First-principles data

Compound, Space group, System, Functional, Remark, Result
orthorhombic B3As2Sb, Imm2, -, MACE-MPA-0 (machine-learned potential), -, cell volume per atom 15.2 Å^3/atom
InGaAl2N4, P-42m, "neutral Al-on-In antisite, 32-atom cell, from the pure elements", revPBE, doubtful: it includes the strain energy of another functional's geometry, formation energy -3.28 eV
trigonal GeSe2, P-3m1, "2D form, 4 ML", optB86b-vdW, -, cleaving energy 0.38 J m-2
trigonal MgZnO2, P3m1, "neutral vacant zinc site (Va_Zn) (site 1 of 3), periodic cell with 48 atoms", r2SCAN+D3(BJ), -, total magnetic moment per cell 1.991 μ_B; highest spin magnetic moment among all atomic sites 0.192 μ_B
W2MoSi6, C222, -, LDA, doubtful, modulus of rigidity (Hill average) 160.8 GPa; aggregate Young's modulus Y (VRH) 393.1 GPa; VRH Poisson's ratio 0.222; v_L (polycrystal) 7.127 km/s; polycrystalline transverse sound velocity 4.260 km/s; θ_D from elastic constants 594.5 K
FeCo2, -, "(0001) film, about 12 Å thick ({111} on the underlying cubic axes)", LDA, -, electronic density of states near the Fermi level (within about 0.2 eV) 1.613 states/eV per atom; spin polarization around the Fermi energy -22.77 %; highest spin magnetic moment among all atomic sites 1.966 μ_B
hexagonal TaNbN2, P-6m2, "neutral vacant niobium site (Va_Nb), 36-atom simulation cell, with respect to the elemental phases", MACE-MPA-0 (machine-learned potential), -, formation energy 2.18 eV
orthorhombic NaLiCdSiO4, Pmm2, -, PBEsol, -, calculated density 4.456 g/cm³; average nearest-neighbor distance 1.936 Å; a-axis length 2.876 Å; lattice constant b 3.652 Å; unit-cell edge length c 8.317 Å; mean Li–neighbor distance (4 nearest neighbors) 1.850 Å
W3Te2Se4, -, 2D form, PBEsol, -, average nearest-neighbor distance 2.565 Å; thickness excluding van der Waals radii 3.784 Å; a-axis length 5.782 Å; mean Te–neighbor distance (3 nearest neighbors) 2.710 Å; mean Se–neighbor distance (3 nearest neighbors) 2.524 Å
tetragonal Li2FeNiO4, I-4m2, -, PET-OMat-S (machine-learned potential), -, bulk modulus K 117 GPa
orthorhombic Pb5S4Se, Immm, -, PBEsol, -, cell volume per atom 26.2 Å^3/atom
rhombohedral Sn2GeSi, R3m, -, PBEsol, -, cell volume per atom 27.7 Å^3/atom